{"formula": "zinc-blende AlAs", "sg": "F-43m, no. 216", "case": "Si_i center", "xc": "DD-RSH-CAM", "remark": "the guest may have taken a host atom's site", "shortest Si–As separation, defect charge +4 [angstrom]": 2.37}